A Ga atom (bonded to 5 O; 2.41 Å from the defect) at interstitial H (charge +1; as a hydroxyl; nearest metals Zn at 2.3 Å, Ga at 2.4 Å, Zn at 2.4 Å, In at 2.6 Å and Zn at 2.7 Å) in amorphous phase of InGaZnO4 (3 K/ps quench) was studied in LAK on r2SCAN geometries (remark: such values missed their lab check; a learned potential made the glass), where its C_Q(⁷¹Ga) equals 12.2 MHz.